[HSE06, on the structure from r2SCAN+U, of the electrons alone, at long wavelengths] chromium(III) tantalate in Cmmm: birefringence Δn = 0.273, refr. index = 2.249